compound	space group	case	functional	remark	result
fluorinated bixbyite In2O3(111) surface (3.4 bridging F/nm²)	-	F atom (bonded to 3 In of the surface) of reacted MoF6 (split into F5MoO (with O from the slab, on In) and F (on In)), adsorbate coverage of 0.56 per nm²	PBEsol ΔSCF on r2SCAN+rVV10 geometries	not checked against measurements; other products may be lower	F 1s XPS chemical shift referenced to the F atom bonded to Mo in the free MoF6 molecule -2.96 eV
a-HfO2 (6.7 F/nm²)	-	F atom (bonded to B, and to Hf of the surface; one of 2 alike) of intact adsorbed BF3, adsorbate coverage of 0.84 per nm²	HSE06 ΔSCF on r2SCAN+rVV10 geometries	not checked against measurements; one small patch, and a learned potential made the glass; the surface is metastable, as it has a lower form	F 1s XPS chemical shift referenced to the F atom bonded to B in the free BF3 molecule -2.93 eV
molybdenite (MoS2)	P63/mmc	Ta–F complex (Ta_Mo–F_S), 2H polytype, at the measured lattice, charge 0, atom: F with 1 Ta at 2.19 Å, 2 Mo at 2.22 to 2.23 Å and 1 S at 2.81 Å, part of the defect	r2SCAN ΔSCF	such values missed their lab check, which had only other elements	F 1s XPS chemical shift vs. F on the S site (q = -1) 2.34 eV; initial-state F 1s binding-energy shift with respect to the F_S defect with charge -1 2.09 eV; final-state screening term in ΔE_B(F 1s) relative to F_S(q = -1) 0.25 eV
zinc-blende CdTe	F-43m	F on Te's site next to a vacancy of Cd, charge +1, atom: F with 2 Cd at 2.20 Å, part of the defect	PBEsol ΔSCF on r2SCAN geometries	such values missed their lab check, which had only other elements	F 1s XPS chemical shift vs. F on the Te site (q = +1) -0.05 eV
gaseous gallium trifluoride (GaF3)	-	F atom (bonded to Ga; one of 3 alike), gas phase, single molecule	all-electron r2SCAN ΔSCF on r2SCAN+rVV10 geometries	its lab check passed, but lacked some of these elements	F 1s XPS chemical shift referenced to the F atom bonded to H in the free HF molecule -1.52 eV
bare amorphous Al2O3	-	F atom (in F5W; bonded to W, and to Al of the surface; F-W 2.00 Å, F-surface Al 1.99 Å) of reacted WF6 (split into F5W (on Al and O) and F (on Al)), coverage 0.90 per nm²	r2SCAN ΔSCF on r2SCAN+rVV10 geometries	not checked against measurements; one small patch, and a learned potential made the glass; other products may be lower; less sure, as electrons probably drifted into a level that the hole pulls down	F 1s XPS chemical shift referenced to the F atom bonded to W in the free WF6 molecule -1.80 eV; core-hole screening part of the F 1s CLS relative to F bonded to W in an isolated WF6 molecule -0.83 eV
clean Rh(111)	-	F atom (bonded to S, and to Rh of the surface; one of 2 alike) of intact adsorbed SF4, adsorbate coverage of 1.01 per nm²	r2SCAN ΔSCF on r2SCAN+rVV10 geometries	not checked against measurements	ΔE_B(F 1s) + Φ(adsorbate-free surface), relative to gaseous SF4 F bonded to S at 1.66 Å -3.72 eV; initial-state part of the F 1s shift (relative to F bonded to S in gaseous SF4, F-S 1.66 Å, after adding the adsorbate-free surface's work function) -0.04 eV; final-state (screening) part of the F 1s shift (relative to F bonded to S in gaseous SF4, F-S 1.66 Å, after adding the adsorbate-free surface's work function) -3.68 eV
adsorbate-free cubic-phase TaN(100) with structural distortion	-	F atom (bonded to Ta of the surface) of reacted CF3 (split into CF2 (on Ta) and F (on Ta)), adsorbate coverage of 0.65 per nm²	PBEsol ΔSCF on r2SCAN+rVV10 geometries	not checked against measurements; the thin slab distorts; the surface is metastable, as it has a lower form; the slab is probably too thin, so it may be 0.4 eV off; other products may be lower	F 1s binding energy shift relative to F bonded to H in gas-phase HF (work function of the adsorbate-free surface added) -6.59 eV